Calculated properties

Q: What does HSE06-D3//r2SCAN+rVV10 give for H2S/AlN(0001) with OH and H2O on the top-layer Al atoms in a 3:1 ratio (coverage 1.00 per nm², intact) (remark: not checked against measurements; the slab has an unscreened polarization field; the surface is metastable, as it has a lower form)?
A: The ΔE_ads (negative means binding) is -0.35 eV.

Task: estimate the harmonic transition-state theory on optB88-vdW//rev-vdW-DF2 result for the reaction Ru(cymene)(tmm)* → Ru(cyclo[C(C(CH3)2)CHCHC(CH3)CHCH])(tmm)* + H* on Ru(0001) precovered with 5.0 H per nm² (1.59 nm² cell, cymene: p-cymene, tmm: trimethylenemethane) (remark: the same calculation in rev-vdW-DF2 missed its lab check on clean surfaces' barriers; the search may have missed a lower arrangement of the layer; any barrier to entering the layer is left out; may be too fast, as any rise to the separated fragments isn't counted).
Answer: log10(s_r) at 300 °C, with s_r the reactive sticking coefficient without blocking by the layer 0.0

Q: What does ωB97M-V//ωB97X-D3(BJ) give for the reaction P(SiH3)2(g) → P(SiH3)(g) + SiH3(g) (remark: not checked against measurements)?
A: The dissociation energy at 0 K is 2.96 eV.

Q: What does HSE06 give for interstitial platinum in GaN (in its lowest form at each charge) (remark: not checked against measurements)?
A: The (+1/0) charge transition level above the VBM at -1.5% hydrostatic volume change is 1.191 eV, the (+1/0) charge transition level above the VBM at +1.5% hydrostatic volume change is 1.184 eV, the defect level E(+1/0) − E_v, (001) biaxial strain of -2% is 1.228 eV, the defect level E(+1/0) − E_v, (001) biaxial strain of +2% is 1.037 eV, the CTL (+1/0) from the valence band edge at -1% strain, [100] uniaxial loading, most favourable orientation is 1.129 eV and the CTL (+1/0) from the valence band edge at +1% strain, [100] uniaxial loading, most favourable orientation is 1.140 eV.

Q: What does r2SCAN+rVV10 give for wurtzite GaN with Zn on 8.33% of the cation sites and Ti on 8.33% of the cation sites ((0001) film at +2% biaxial strain, one quasi-random Ga40Zn4Ti4N48 cell, single domain) (remark: this method missed its lab check)?
A: The d33,f along the film normal is 3.95 pm/V.

Q: What does ωB97M-V/SMD//B3LYP-D4 with no outer waters and a literature proton hydration energy give for the aqueous half-reaction [AuCl(H2O)3]²⁺ + 2 e⁻ ⇌ [AuCl(H2O)] + 2 H2O (remark: this method missed its lab check; the method's mean absolute error on like measurements is 0.49 V)?
A: The standard potential E° vs. SHE is 2.17 V.

Q: What does r2SCAN+rVV10//rev-vdW-DF2 give for the dissociation of adsorbed Si3H8 into adsorbed SiH3SiH2 and SiH3 on the Si-terminated NiSi2(111) surface (remark: not checked against measurements)?
A: The energy of reaction with all species adsorbed separately is -1.22 eV.

Task: estimate the r2SCAN result for antipolar Pbca-ZrO2 with 3.12% of the host cations replaced by gallium and 3.12% by niobium (stress-free, one quasi-random Zr30GaNbO64 cell) (remark: not checked against measurements).
Answer: relative energy (polar Pca2_1 phase = 0) -3.5 meV per formula unit

Q: What does scalar-relativistic MP2 give for an isolated pair of neutral Be and Te atoms (lowest electronic state found, head-on collision, by centre-of-mass energy) (remark: not checked against measurements)?
A: The minimum approach distance at an energy of 1 eV is 1.602 Å, the minimum approach distance at an energy of 3 eV is 1.519 Å, the minimum approach distance at an energy of 10 eV is 1.342 Å, the minimum approach distance at an energy of 30 eV is 1.097 Å, the minimum approach distance at an energy of 100 eV is 0.810 Å and the minimum approach distance at an energy of 300 eV is 0.588 Å.

Task: estimate the r2SCAN+rVV10 result for wurtzite ZnO containing 33.3 at.% magnesium relative to total cations ((0001) film at +2% biaxial strain, one quasi-random Zn32Mg16O48 cell, uniform polarization reversal through the layered hexagonal structure) (remark: not checked against measurements).
Answer: polarization switching barrier 97.6 meV per formula unit and energy of the switched state relative to the initial state, with the dopant sites unchanged -0.1 meV per formula unit

Q: What does r2SCAN+rVV10 give for an N atom (bonded to 2 H and C, and to Hf of the surface; donating an H bond to O) of intact adsorbed aniline on hydroxylated (-111) face of monoclinic-phase HfO2 bearing 2.3 terminal and 2.3 bridging OH groups per square nanometer (coverage 0.76 per nm²)?
A: The minimum bond distance r_min(N–H) is 1.02 Å, the distance from N to its farthest bonded H neighbor is 1.03 Å, the length of the N–C bond is 1.42 Å, the r(N_ads–Hf_surf) is 2.41 Å, the H···O hydrogen-bond length (as donor) is 1.93 Å and the vertical distance above the highest heavy atom of the adsorbate-free surface is 0.5 Å.

Q: What does r2SCAN+rVV10 give for a C atom (bonded to 3 H and N; one of 6 alike) of intact adsorbed ZrCp(NMe2)3 on clean CoSi2(111) surface with Si–Co–Si trilayer termination (coverage 0.91 per nm²)?
A: The length of the C–H bond is 1.09 Å, the length of the C–N bond is 1.48 Å and the vertical distance above the highest heavy atom of the adsorbate-free surface is 2.4 Å.

Q: What does r2SCAN + Boltzmann transport give for SiC/Ru(10-10) interface with hcp Ru and a thin melt-quenched SiC layer (layer of 43 atoms per nm², mean of 2 samples, cut with its top layer 0.78 Å above the next, 92 Å² surface cell) (remark: this method missed its lab check; a learned potential made the layer)?
A: The drift-momentum loss fraction 1 − p on electron scattering (specular = 0) is 0.723, the (ρ_film − ρ_0)·t/2 for a thick film with two identical surfaces, averaged over current directions is 4.89 μΩ cm nm, the excess resistivity × film thickness per surface, thick-film limit, for current flow along [1-210] is 6.47 μΩ cm nm and the excess resistivity × film thickness per surface, thick-film limit, for current flow along [0001] is 3.32 μΩ cm nm.

Task: estimate the transition-state theory on ωB97M-V//r2SCAN+rVV10 result for the reaction N-H* + TiBr4 → N-TiBr3* + HBr on a-Si3N4 surface bearing 4.3 NH2 groups and 4.3 NH groups per nm² (1.16 nm² cell, gas at 10 Pa) (remark: not checked against measurements; its edge-sharing tetrahedra may be unusually reactive; one patch of a glass that a learned potential made; the adsorbed by-product has given its proton to another atom; the slab has a lower form).
Answer: E_a,des of the gaseous product at 250 °C (Arrhenius) 0.44 eV and log10[k_des(product) (s⁻¹)] at 250 °C 12.0

Task: estimate the PBE0-D3(BJ)//ωB97X-D3(BJ) result for the gas-phase dissociative ionization e⁻ + Mo(NtBu)(NMe2) → Mo(NMe2)⁺ + NtBu + 2 e⁻ (remark: not checked against measurements).
Answer: thermodynamic threshold (T = 0 K) 10.65 eV

Q: What does LAK on r2SCAN geometries give for an O atom (bonded to 3 In and 1 Zn; 3.88 Å from the defect) at interstitial H (charge -1; as a hydroxyl; nearest metals In at 2.4 Å, In at 2.5 Å, Ga at 2.9 Å, Ga at 2.9 Å and In at 3.1 Å) in amorphous 4:2:3 indium-gallium-zinc oxide (remark: such values missed their lab check; a learned potential made the glass; it may ionize in a larger cell; metals trap two of the electrons, and in HSE06 such forms are almost never as stable as charge +1; includes a lasting rearrangement of the glass)?
A: The oxygen-17 quadrupolar coupling C_Q is -2.25 MHz.

Q: What does r2SCAN+rVV10 give for one Zn atom on free-standing monolayer h-BN with a four-atom hole (one N and its three neighbours) whose 6 rim atoms are replaced by O (where it lands, in a periodic sheet of 68 atoms)?
A: The E_HOMO vs. vacuum level on the side with the atom is -5.30 eV and the lowest unoccupied molecular orbital (LUMO) energy with respect to the vacuum on the atom's side of the sheet is -0.99 eV.

Task: estimate the ωB97M-V without VV10//ωB97X-D3(BJ) result for gaseous Sn(SMe)4 (name: tetrakis(methanethiolato)tin).
Answer: μ 0.00 D

Task: estimate the B2GP-PLYP-D3(BJ)//ωB97X-D3(BJ) result for the gas-phase dissociation BMe(OH)2 → BMe(OH) + OH (remark: not checked against measurements).
Answer: dissociation energy at 0 K 6.25 eV

Q: What does B2GP-PLYP-D3(BJ)//ωB97X-D3(BJ) give for cleavage of the MoO2Cl–I bond in gas-phase MoO2ClI (remark: not checked against measurements)?
A: The dissociation energy at 0 K is 3.15 eV.

Q: What does r2SCAN give for a Ga atom (bonded to 4 O; 2.65 Å from the defect) at an O vacancy (charge 0; the missing O was bonded to 1 In, 1 Ga and 1 Zn; nearest metals Zn at 1.7 Å, Ga at 1.7 Å, In at 2.5 Å, Ga at 2.6 Å and In at 2.9 Å) in a-InGaZnO4 (remark: such values missed their lab check; a learned potential made the glass; includes a lasting rearrangement of the glass)?
A: The gallium-71 quadrupolar coupling C_Q is 19.2 MHz and the η (EFG) is 0.51.

Q: What does r2SCAN give for one Ar atom captured by the Cu monovacancy in Al2Cu (I4/mcm, No. 140) (Ar next to 11 Al and 3 Cu, one Al atom moved from its own site to a site of Cu)?
A: The minimum Ar-Al distance is 2.80 Å, the minimum Ar-Cu distance is 2.83 Å and the distance from Ar to the nearest ideal Al lattice site (vacant) is 0.45 Å.

Task: estimate the r2SCAN result for a Zn atom (neighbours O at 1.97, 2.02, 2.03, 2.22 and 2.35 Å; H at 1.88 Å; nearest metal Zn at 2.99 Å; 1.88 Å from the defect) at interstitial H (charge 0; as H on metal; nearest metals Zn at 1.8 Å, Zn at 1.9 Å, Zn at 2.9 Å, Zn at 2.9 Å and Ga at 3.2 Å) in amorphous In-Ga-Zn oxide (In:Ga:Zn = 1:1:4) (remark: a learned potential made the glass; the isotropic part lacks core polarization; this form is never the stable one in HSE06).
Answer: isotropic ⁶⁷Zn hyperfine coupling constant -37.7 MHz, ⁶⁷Zn hyperfine coupling A_xx (smallest-magnitude principal value) -28.7 MHz, intermediate-magnitude principal component of the zinc-67 hyperfine interaction -36.5 MHz and ⁶⁷Zn HFC tensor principal value of greatest magnitude -47.8 MHz

Task: estimate the r2SCAN-D4/SMD//B3LYP-D4 with 12 explicit outer waters result for the formation of [Ca(C6H5O7)(H2O)5]⁻ from [Ca(H2O)8]²⁺ and C6H5O7³⁻ with release of 3 H2O in aqueous solution (ligand, in any protonation state: citrate) (remark: the same calculation in ωB97M-V/SMD missed its lab check; the method's mean absolute error on like measurements is 1.9 log units).
Answer: log K for binding at 25 °C 10.8

Task: estimate the r2SCAN+rVV10 result for TaCl5 adsorbed on a full inhibitor layer of (dimethylamino)trimethylsilane (bound by SiMe3(NMe2) → SiC5H14N* + ½ H2; 2.0 per nm²) on Mo (110), bare (1.54 nm² cell) (remark: not checked against measurements).
Answer: energy change on adsorption of the intact molecule (negative if bound) -1.14 eV

Q: What does RPBE//rev-vdW-DF2 give for the decomposition NH2* → NH* + H* over MnP-structured RhSi (011), Si termination, axes b < a < c?
A: The transition-state energy relative to the adsorbed reactant is 2.00 eV.

Q: What does r2SCAN ΔSCF on r2SCAN+rVV10 geometries give for a surface O atom (bonded to 2 Al, and to Si of the adsorbate; accepting an H bond from O; level with the adsorbate-free surface's top heavy atom) beside the adsorbed product of the step O-H* + Si2Cl6 → O-Si(SiCl3)Cl2* + HCl (SiCl3 = trichlorosilyl) on (0001)-oriented α-Al2O3 with its surface hydroxylated to 15.3 bridging OH per nm² (coverage 0.73 per nm²) (remark: its lab check passed, but had no case like this; the product may have lower forms)?
A: The O 1s XPS binding energy referred to the vacuum level of the surface before adsorption and calibrated to a single measured peak is 534.51 eV, the ΔE_B(O 1s) relative to the substrate line is 0.27 eV, the O 1s core-level shift excluding final-state screening, relative to the same line of the substrate is 0.14 eV and the O 1s core-level shift from the substrate line (final-state part only) is 0.13 eV.

Task: estimate the r2SCAN result for interstitial hydrogen in quartz (O2Si) (P3221, No. 154) (in its lowest form at each charge) (remark: not checked against measurements).
Answer: minimum eigenvalue of the elastic dipole tensor P(q = -1), electron chemical potential at the VBM (positive for a defect that expands the host) -3.2 eV, intermediate principal double-force moment of the defect (elastic dipole, positive = expansive), charge -1, Fermi level at the top of the valence band 6.6 eV and highest elastic dipole principal value for the defect with charge -1, Fermi level at the top of the valence band (expansion positive) 8.4 eV

Task: estimate the rev-vdW-DF2 result for cyclo[C(CHCH3)CHCHCHCH]_ads → cyclo[C(CHCH2)CHCHCHCH]_ads + H_ads at the Al/Co-terminated CoAl(110) surface (remark: not checked against measurements).
Answer: energy of reaction with all species adsorbed separately -0.58 eV

Task: estimate the PBE0-D3(BJ)//ωB97X-D3(BJ) result for the gas-phase dissociative electron attachment e⁻ + AsH2(tBu) → AsH2⁻ + tBu (remark: not checked against measurements).
Answer: thermodynamic threshold (T = 0 K) 1.11 eV

Task: estimate the transition-state theory on r2SCAN+rVV10 result for MoCl5 adsorbed on a full inhibitor layer of tris(dimethylamino)(methyl)silane (bound by SiMe(NMe2)3 → SiC5H15N2* + C2H6N*; 1.3 per nm²), less one molecule per cell, on W (110), bare (1.48 nm² cell) (remark: not checked against measurements; with estimated vibrations).
Answer: activation energy of non-dissociative desorption at 400 °C (Arrhenius) 6.83 eV, log10 of the pre-exponential factor for molecular desorption in s⁻¹ at 400 °C 18.7, log10[k_des,mol (s⁻¹)] at 250 °C -47.2, log10[k_des,mol (s⁻¹)] at 400 °C -32.5 and log10[k_des,mol (s⁻¹)] at 550 °C -23.2

Q: What does RPBE on rescaled r2SCAN geometries give for hydrogen hopping between interstitial positions in CMo2 (Pbcn, No. 60) (remark: not checked against measurements)?
A: The diffusion barrier along [001] without ZPE correction is 0.54 eV and the migration energy E_m along [001] including r2SCAN ZPE is 0.61 eV.